Calculated properties

hexagonal gallium(III) nitride, manganese on the gallium site adjacent to boron on the gallium site, charge +2, Cs symmetry, local vibrational mode: the 6th highest of 8 found about its light atoms, in a phonon gap | r2SCAN (remark: its lab check passed, but had no case like this) | harmonic vibrational frequency: 435 cm-1 | harmonic vibrational frequency with the defect's ¹¹B replaced by ¹⁰B: 440 cm-1
O-deficient, Ca-doped monoclinic HfO2 (P21/c), 6.25% of cation sites holding Ca and 3.12% of O sites empty for charge neutrality, lattice-matched to the polar phase's (001) plane under 0% biaxial strain, own minimum-energy orientation, cation disorder from a single Hf30Ca2O62 SQS | PBEsol (remark: not checked against measurements) | film energy relative to the polar orthorhombic phase (Pca2_1) film: -32.9 meV per formula unit
ruthenium metal (P6_3/mmc), interstitial-interstitial H–O complex, supercell with 96 lattice sites | r2SCAN | H–O separation in the most stable configuration found: 4.14 angstrom
amorphous In-Ga oxide (In:Ga = 1:2), Ga atom (with a share of the trapped electrons; neighbours O at 1.89, 1.93 and 1.96 Å; nearest metal Ga at 2.63 Å; 1.49 Å from the defect) at an O vacancy (charge 0; the missing O was bonded to 3 Ga; nearest metals Ga at 1.5 Å, Ga at 1.5 Å, Ga at 2.4 Å, Ga at 3.0 Å and Ga at 3.0 Å) | r2SCAN (remark: not checked against measurements; a learned potential made the glass; with the core hole its sign may differ) | Ga 1s BE shift (initial state only) vs. mean Ga BE of the defect-free film: 0.63 eV | Ga 1s BE shift (initial state only, same atom, defective minus pristine): 0.20 eV